First-principles data

At the DFT (r2SCAN) level, Rh2GeSb (No. 11) shows a number of 5s electrons per antimony atom in filled states of 1.6, an antimony 5s band centre (filled states only, Fermi level at zero) of -10.25 eV, a number of 5p electrons per antimony atom in filled states of 3.1 and an antimony 5p band centre (filled states only, Fermi level at zero) of -4.25 eV.
At the r2SCAN+rVV10 level, TlAuCl2F2 (No. 15) shows a number of 6s electrons per thallium atom in filled states of 2.0, an occupied Tl 6s band center relative to the valence band maximum of -2.30 eV, a number of 6p electrons per thallium atom in filled states of 0.4, an occupied Tl 6p band center relative to the valence band maximum of -2.71 eV, a number of 5d electrons per gold atom in filled states of 8.8 and an occupied Au 5d band center relative to the valence band maximum of -3.87 eV.
According to DFT (r2SCAN), CoAuGe2 (No. 166) has a number of 4p electrons per germanium atom in filled states of 2.7 and a germanium 4p band centre (filled states only, Fermi level at zero) of -3.86 eV.
According to r2SCAN+rVV10, GaSn4Se6 (No. 9) has a number of 4s electrons per gallium atom in filled states of 1.0, a gallium 4s band centre (filled states only, Fermi level at zero) of -8.27 eV, a number of 4p electrons per gallium atom in filled states of 1.8, a number of 5s electrons per tin atom in filled states of 1.8, a tin 5s band centre (filled states only, Fermi level at zero) of -6.33 eV and a number of 5p electrons per tin atom in filled states of 1.8.
According to r2SCAN+rVV10, Rb3Zr2P5S18 (No. 9) has a number of 4p electrons per rubidium atom in filled states of 6.0, an occupied Rb 4p band center relative to the valence band maximum of -10.06 eV, a number of 4d electrons per zirconium atom in filled states of 2.6, a number of 3p electrons per phosphorus atom in filled states of 2.8, a number of 3p electrons per sulfur atom in filled states of 4.6 and an occupied S 3p band center relative to the valence band maximum of -2.21 eV.
At the DFT (r2SCAN) level, defect chalcopyrite HgAl2Se4 shows a number of 5d electrons per mercury atom in filled states of 10, an occupied Hg 5d band center relative to the valence band maximum of -6.02 eV, a number of 3p electrons per aluminum atom in filled states of 1.7, a number of 4p electrons per selenium atom in filled states of 4.7 and an occupied Se 4p band center relative to the valence band maximum of -1.94 eV.
At the r2SCAN+rVV10 level, Bi2WO4(TeO3)2 (C2/c) shows a number of 6s electrons per bismuth atom in filled states of 1.8, an occupied Bi 6s band center relative to the valence band maximum of -8.07 eV, a number of 6p electrons per bismuth atom in filled states of 1.2, an occupied Bi 6p band center relative to the valence band maximum of -4.12 eV, a number of 5d electrons per tungsten atom in filled states of 3.1 and an occupied W 5d band center relative to the valence band maximum of -4.42 eV.
According to DFT (r2SCAN), Pt3In2 (P63/mmc) has a number of 5d electrons per platinum atom in filled states of 9.0, a platinum 5d band centre (filled states only, Fermi level at zero) of -3.16 eV, a number of 5s electrons per indium atom in filled states of 1.2, an indium 5s band centre (filled states only, Fermi level at zero) of -5.87 eV, a number of 5p electrons per indium atom in filled states of 1.9 and an indium 5p band centre (filled states only, Fermi level at zero) of -3.99 eV.
According to DFT (r2SCAN), V2MoCo (No. 123) has a number of 3d electrons per vanadium atom in filled states of 3.9, a vanadium 3d band centre (filled states only, Fermi level at zero) of -2.02 eV, a number of 4d electrons per molybdenum atom in filled states of 5.5, a molybdenum 4d band centre (filled states only, Fermi level at zero) of -2.53 eV, a number of 3d electrons per cobalt atom in filled states of 7.7 and a cobalt 3d band centre (filled states only, Fermi level at zero) of -2.54 eV.
According to DFT (r2SCAN), LaNi2Ga2 (No. 139) has a number of 4s electrons per gallium atom in filled states of 1.2, a gallium 4s band centre (filled states only, Fermi level at zero) of -6.54 eV, a number of 4p electrons per gallium atom in filled states of 2.3 and a gallium 4p band centre (filled states only, Fermi level at zero) of -3.20 eV.
According to r2SCAN+rVV10, C15H11NO4 (No. 2) has a number of 2p electrons per carbon atom in filled states of 2.7, an occupied C 2p band center relative to the valence band maximum of -5.25 eV, a number of 1s electrons per hydrogen atom in filled states of 0.7, an occupied H 1s band center relative to the valence band maximum of -6.06 eV, a number of 2p electrons per oxygen atom in filled states of 4.6 and an occupied O 2p band center relative to the valence band maximum of -4.36 eV.
At the DFT (r2SCAN) level, La2PdGe3 (No. 69) shows a number of 4s electrons per germanium atom in filled states of 1.3, a germanium 4s band centre (filled states only, Fermi level at zero) of -8.93 eV, a number of 4p electrons per germanium atom in filled states of 2.8 and a germanium 4p band centre (filled states only, Fermi level at zero) of -2.91 eV.